Calculated properties

Calculations on Si–O bond cleavage in Si(OSiH$_3$)$_2$(OH)-OSiH$_3$ (a cluster model of SiO$_2$) by NH$_3$ in aqueous solution (3 added explicit waters, c(etchant) = 1 mol/L, along the associative path) with ωB97M-V/C-PCM//B3LYP-D4 (remark: this method missed its lab check) yield a maximum Gibbs energy rise from the reactants or any minimum to a later transition state at 25 °C of 114.2 kJ mol⁻¹ and a log10 of the pseudo-first-order Eyring rate constant per bond in s⁻¹ at 25 °C and 1 mol/L etchant of -7.2.

Calculations on the reaction O-Si(nPr)Cl2* + H → O-Si(nPr)Cl* + HCl (ligand's removal by a hydrogen atom; following O-H* + Si(nPr)Cl3 → O-Si(nPr)Cl2* + HCl; the grafted Si is bonded to one O of the surface) on hydroxylated α-cristobalite SiO$_2$(101) with 4.9 single silanols per nm² (in-plane supercell area 1.63 nm²) with r²SCAN+rVV10 (remark: not checked against measurements) yield an activation energy from the adsorbed state of 0.64 eV, an energy of the transition state above the separated reactants of 0.60 eV, a reverse reaction barrier relative to the adsorbed product state of 0.51 eV and an E$_a$,overall incl. desorption (largest energy increase from any state to a later one) of 0.64 eV.

Calculations on the gas-phase reaction e + MoCl$_2$ → MoCl + Cl⁺ + 2e with B2GP-PLYP-D3(BJ)//ωB97X-D3(BJ) (remark: not checked against measurements) yield a reaction threshold energy from thermochemistry at 0 K of 16.84 eV.

Calculations on the gas-phase ion-pair formation e⁻ + SiFBr2 → SiFBr⁺ + Br⁻ + e⁻ with B2GP-PLYP-D3(BJ)//ωB97X-D3(BJ) (remark: not checked against measurements) yield a reaction threshold energy from thermochemistry at 0 K of 8.61 eV.

Calculations on *HfCl$_2$ + *H → *HfCl + *HCl over Si-terminated HfSi(210) (cell axes b < c < a) with optB88-vdW//rev-vdW-DF2 (remark: the same calculation in rev-vdW-DF2 missed its lab check; freeing the products takes more than this barrier; the saddle is mainly another motion than the bond's breaking; a reactant or product has no intact minimum) yield an activation energy E$_a$ (reference: reactants adsorbed separately) of 2.76 eV.

Calculations on 2,3-dimethyl-1,3-butadiene adsorbed on hydroxylated α-Al2O3(0001), with 15.3 bridging OH per nm² (undissociated, 0.73 molecules/nm²) with ωB97M-V//r²SCAN+rVV10 (remark: not checked against measurements) yield an E$_{ad}$ (negative values indicate attraction to the surface) of -0.73 eV.

With r²SCAN+rVV10, we obtain for Fe_1 on Co(0001) (remark: this method missed its lab check on barriers) a minimum activation energy for surface diffusion by hopping of 0.107 eV.

With r2SCAN meta-GGA, we obtain for an O atom (bonded to 3 In and 1 Ga; 3.05 Å from the defect) at interstitial H (charge -1; as a hydroxyl; nearest metals Ga at 2.4 Å, Zn at 2.5 Å, In at 2.5 Å, Zn at 3.0 Å and In at 3.0 Å) in a-InGaZnO$_4$ at a low density of 4.75 g/cm³ (remark: such values missed their lab check; a learned potential made the glass; it may ionize in a larger cell; metals trap two of the electrons, and in HSE06 such forms are almost never as stable as charge +1) a ¹⁷O QCC (C_Q) of -3.05 MHz and an EFG tensor asymmetry of 0.86.